First-principles data

Compound & Symmetry & expt. & Functional & Remark & Calculated band gap [eV] \\
\hline
KTeO2F & P21/m & - & hybrid DFT (HSE06) & - & 4.46 \\
rhombohedral cesium niobium technetium oxide Cs2Nb3TcO12 & R3m, No. 160 & - & BEEF-vdW & - & 1.35 \\
tetragonal barium gold selenide BaAu2Se2 & I4_1/amd, No. 141 & - & DFT (r2SCAN) & - & 1.74 \\
Sr2CdUO6 & P21/c & - & DFT (r2SCAN) & - & 2.15 \\
monoclinic LiAg4SbO4 & P2/c, No. 13 & - & r2SCAN+rVV10 & - & 0.00 \\
rhombohedral beryllium thorium nitride BeThN2 & R-3m, No. 166 & - & r2SCAN+rVV10 & - & 2.69 \\
tetragonal intermetallic BaBi & P4/mmm, No. 123 & - & r2SCAN+rVV10 & - & 0.00 \\
orthorhombic Sr(OH)2·H2O & Pmc2_1, No. 26 & - & hybrid DFT (HSE06) & - & 6.28 \\
orthorhombic RuSbAs & Pmn2_1, No. 31 & - & DFT (r2SCAN) & - & 0.41 \\
tetragonal Li2HgSiTe4 & I-42m, No. 121 & - & hybrid DFT (HSE06) & - & 1.62 \\
tetragonal scheelite bismuth vanadate & - & - & r2SCAN+D4 & - & 2.40 \\
cubic potassium barium antimonide KBaSb & F-43m, No. 216 & - & hybrid DFT (HSE06) & - & 1.81 \\
KBiO2 & C2/c & - & hybrid DFT (HSE06) & - & 2.61 \\
orthorhombic RaHgTeS & Cmc2_1, No. 36 & - & hybrid DFT (HSE06) & - & 1.34 \\
NaLiAs2 & P21/c & - & hybrid DFT (HSE06) & - & 1.07 \\
rhombohedral intermetallic Pd2Cu2Cd3Sn & R-3m, No. 166 & - & r2SCAN+rVV10 & - & 0.00 \\
trigonal lithium samarium selenide LiSmSe2 & P3m1, No. 156 & - & DFT (r2SCAN) & 4f levels left out & 2.45 \\
WS4 & Cm & - & hybrid DFT (HSE06) & - & 1.89 \\
KIO3 & Pc & KIO3 (P1): optical gap 4.02 eV (single crystal, 298 K, optical absorption edge) & r2SCAN+rVV10 & - & 3.22 \\
tetragonal KLi2BN2 & I4/mmm, No. 139 & - & DFT (r2SCAN) & - & 3.74 \\
trigonal CaB6N6Cl2 & P3, No. 143 & - & hybrid DFT (HSE06) & - & 4.83 \\
tetragonal rubidium potassium zinc fluoride Rb2KZn2F7 & I4/mmm, No. 139 & - & hybrid DFT (HSE06) & - & 6.66 \\
trigonal sodium praseodymium chloride NaPrCl4 & P3, No. 143 & - & hybrid DFT (HSE06) & 4f levels left out & 5.78 \\
Tl2Cu2ZrS4 & C2/m & - & hybrid DFT (HSE06) & - & 1.06 \\
triclinic AgP6I & P-1, No. 2 & - & hybrid DFT (HSE06) & - & 1.37 \\
cubic CsPbBr3 & Pm-3m & - & hybrid DFT (HSE06) & - & 2.13 \\
tetragonal LiYO2 & I41/amd & - & hybrid DFT (HSE06) & - & 6.05 \\
monoclinic ordered CsBr0.5Cl2.5 & P2_1/c, No. 14 & - & hybrid DFT (HSE06) & - & 4.14 \\
Cs3RbKI5 & P4mm & - & G0W0 with spin-orbit coupling & - & 5.90 \\
monoclinic CsAsOF4 & P2_1/c, No. 14 & - & hybrid DFT (HSE06) & - & 6.46 \\
cubic platinum indium gallium oxide PtIn6Ga2O8 & Fm-3m, No. 225 & - & hybrid DFT (HSE06) & - & 1.62 \\
BN & Imm2 & BN (hexagonal, P63/mmc): band gap 5.9 eV (direct) & r2SCAN+D4 & - & 2.36 \\